* Ca5SrS6 (space group C2/m, #12): PBEsol formation energy -2.21 eV per atom
* B1 CaO, substitutional bromine on the oxygen site (Br_{O}), 1 in 16: r2SCAN+D3(BJ)-ATM substitution energy 6.07 eV
* AlNaI4(100) surface (space group I-4, #82), 17.8 Å film: HISS+SOC calculated smallest direct gap 5.107 eV
* PtTe5 (space group P2/m), (100) surface, 20.4 Å film: r2SCAN+SOC density of states within about 0.2 eV of the Fermi level 0.396 states/eV per atom
* FeCo4Ga5 (space group P4/mmm): PBEsol+DMFT largest lasting moment of a d shell in the paramagnet 0.507 μB, largest instantaneous moment of a d shell 1.760 μB, mass enhancement of the quasiparticles 1.535
* In3CuP2S2 (space group P-4m2, #115), substitutional bismuth on the sulfur site (Bi_{S}), 1 in 8: PET-OMat-S (machine-learned potential) substitution energy 1.93 eV
* SmLa3N4 (space group Pm-3m, #221): r2SCAN+SOC (remark: doubtful: the cells may be in different spin or electronic states, so their differences needn't come from the stated change) density of states within about 0.4 eV of the Fermi level 0.612 states/eV per atom
* Ni5Fe(010) surface (space group Cmmm, #65), 10.4 Å film: LDA work function 4.65 eV
* IrNi2Sb6 (space group P-31m), (10-10) surface, 11.5 Å film: PBEsol+DMFT largest lasting moment of a d shell in the paramagnet 0.114 μB, largest instantaneous moment of a d shell 0.969 μB, mass enhancement of the quasiparticles 1.112
* MgCaF4(110) surface (space group C2/c, #15), 9.6 Å film: PBEsol calculated band gap 6.23 eV
* Cd6STe5 (space group C222, #21), neutral cadmium monovacancy (V_{Cd}) (next to 4 Te), 24-atom cell: WC (remark: doubtful: the moment doesn't fit the electron count, so bands are partly filled on this k-mesh) net spin moment of the cell 1.216 μB, largest spin moment on one atom 0.108 μB
* AuSn(110) surface (space group Pm-3m, #221), 12.3 Å film: r2SCAN density of states within about 0.2 eV of the Fermi level 0.397 states/eV per atom